{"compound": "Sn3Ge12Si", "space_group": "P3m1", "method": "SCAN+rVV10", "V/N [Å^3/atom]": 24}
{"compound": "Be4MgTe5", "space_group": "I-4m2", "method": "PBEsol", "polycrystalline transverse sound velocity [km s⁻¹]": 2.460, "θ_D^el [K]": 282.2}